DFT results

gas-phase reaction Hf(SiH3)(NMe2)3 → Hf(NMe2)3 + SiH3 by PBE0-D3(BJ) → Hf-L bond length in the reactant (L = leaving ligand, bound through Si) 2.749 angstrom, total Wiberg-Mayer bond order to the leaving ligand 0.79, relaxed force constant of the bond that breaks 102 N/m, sum of Bader atomic charges over the leaving ligand in the reactant -0.55 e, unrelaxed electronic dissociation energy 314 kJ mol⁻¹